DFT results

## Bi<sub>4</sub>SnTe<sub>7</sub> (P-3m1), CB electrons
r²SCAN with spin–orbit coupling results
remark: The undoped crystal's own electrons and holes change the coefficient by 10 μV/K or more up to 10¹⁹ per cm³ at 300 K, up to 10²⁰ at 600 K and up to 10²⁰ at 900 K, and the second set's often at heavier doping and lower temperature too. Those values, of which some even have their sign reversed, hang on the gap, and on giving electrons and holes the same relaxation time. r2SCAN usually makes a gap too narrow. HSE06 gives these bands a gap of 0.06 eV
Seebeck coefficient at 300 K (doping 1e+18 per cm³): 64 μV/K
Seebeck coefficient at 300 K (doping 1e+19 per cm³): -58 μV/K
Seebeck coefficient at 300 K (doping 1e+20 per cm³): -64 μV/K

## SbPO<sub>4</sub> (P2<sub>1</sub>/m), CB electrons
r²SCAN with spin–orbit coupling results
Seebeck coefficient at 300 K (doping 1e+18 per cm³): -662 μV/K
Seebeck coefficient at 300 K (doping 1e+19 per cm³): -464 μV/K
Seebeck coefficient at 300 K (doping 1e+20 per cm³): -272 μV/K
Seebeck coefficient at 300 K (doping 1e+21 per cm³): -120 μV/K

## CaP7 (P21/c), electrons
HSE06 with spin–orbit coupling results
Seebeck coefficient at 300 K (doping 1e+18 per cm³): -495 μV/K
Seebeck coefficient at 300 K (doping 1e+19 per cm³): -300 μV/K
Seebeck coefficient at 300 K (doping 1e+20 per cm³): -127 μV/K
Seebeck coefficient at 300 K (doping 1e+21 per cm³): -40 μV/K

## Sn<sub>2</sub>Sb<sub>2</sub>Te<sub>4</sub>S (P-3m1), CB electrons
HSE06 with spin–orbit coupling results
Seebeck coefficient at 300 K (doping 1e+18 per cm³): -211 μV/K
Seebeck coefficient at 300 K (doping 1e+19 per cm³): -104 μV/K
Seebeck coefficient at 300 K (doping 1e+20 per cm³): -88 μV/K

## YbZn<sub>2</sub>As<sub>2</sub> (P-3m1), CB electrons
HSE06 with spin–orbit coupling results
Seebeck coefficient at 300 K (doping 1e+18 per cm³): -478 μV/K
Seebeck coefficient at 300 K (doping 1e+19 per cm³): -282 μV/K
Seebeck coefficient at 300 K (doping 1e+20 per cm³): -108 μV/K
Seebeck coefficient at 300 K (doping 1e+21 per cm³): -32 μV/K

## GaSbS<sub>3</sub> (Pnma), valence-band holes
HSE06 with spin–orbit coupling results
Seebeck coefficient at 300 K (doping 1e+18 per cm³): 674 μV/K
Seebeck coefficient at 300 K (doping 1e+19 per cm³): 476 μV/K
Seebeck coefficient at 300 K (doping 1e+20 per cm³): 279 μV/K
Seebeck coefficient at 300 K (doping 1e+21 per cm³): 96 μV/K

## MgScO(BO<sub>3</sub>) (Pnma), CB electrons
r²SCAN with spin–orbit coupling results
Seebeck coefficient at 300 K (doping 1e+18 per cm³): -652 μV/K
Seebeck coefficient at 300 K (doping 1e+19 per cm³): -454 μV/K
Seebeck coefficient at 300 K (doping 1e+20 per cm³): -258 μV/K
Seebeck coefficient at 300 K (doping 1e+21 per cm³): -76 μV/K

## defect chalcopyrite ZnGa<sub>2</sub>Se<sub>4</sub> (I-4), valence-band holes
r²SCAN with spin–orbit coupling results
Seebeck coefficient at 300 K (doping 1e+18 per cm³): 536 μV/K
Seebeck coefficient at 300 K (doping 1e+19 per cm³): 340 μV/K
Seebeck coefficient at 300 K (doping 1e+20 per cm³): 163 μV/K
Seebeck coefficient at 300 K (doping 1e+21 per cm³): 58 μV/K

## CaAg<sub>2</sub>O<sub>4</sub> (I4<sub>1</sub>/a), valence-band holes
r²SCAN with spin–orbit coupling results
remark: The undoped crystal's own electrons and holes change the coefficient by 10 μV/K or more up to 10¹⁸ per cm³ at 900 K, and the second set's often at heavier doping and lower temperature too. Those values hang on the gap, and on giving electrons and holes the same relaxation time. r2SCAN usually makes a gap too narrow. HSE06 gives these bands a gap of 2.48 eV
Seebeck coefficient at 300 K (doping 1e+18 per cm³): 786 μV/K
Seebeck coefficient at 300 K (doping 1e+19 per cm³): 588 μV/K
Seebeck coefficient at 300 K (doping 1e+20 per cm³): 389 μV/K
Seebeck coefficient at 300 K (doping 1e+21 per cm³): 189 μV/K

## IrAl<sub>3</sub> (P6<sub>3</sub>/mmc), CB electrons
HSE06 with spin–orbit coupling results
Seebeck coefficient at 300 K (doping 1e+18 per cm³): -4 μV/K
Seebeck coefficient at 300 K (doping 1e+19 per cm³): -4 μV/K
Seebeck coefficient at 300 K (doping 1e+20 per cm³): -4 μV/K
Seebeck coefficient at 300 K (doping 1e+21 per cm³): -3 μV/K

## Sr2As6O11 (P1), holes
r²SCAN with spin–orbit coupling results
Seebeck coefficient at 300 K (doping 1e+18 per cm³): 623 μV/K
Seebeck coefficient at 300 K (doping 1e+19 per cm³): 425 μV/K
Seebeck coefficient at 300 K (doping 1e+20 per cm³): 233 μV/K
Seebeck coefficient at 300 K (doping 1e+21 per cm³): 72 μV/K

## ThCl<sub>4</sub> (I4<sub>1</sub>/a), CB electrons
r²SCAN with spin–orbit coupling results
remark: The electrons are so heavy that they may hop rather than move in bands, which the calculation assumes
Seebeck coefficient at 300 K (doping 1e+18 per cm³): -825 μV/K
Seebeck coefficient at 300 K (doping 1e+19 per cm³): -627 μV/K
Seebeck coefficient at 300 K (doping 1e+20 per cm³): -428 μV/K
Seebeck coefficient at 300 K (doping 1e+21 per cm³): -229 μV/K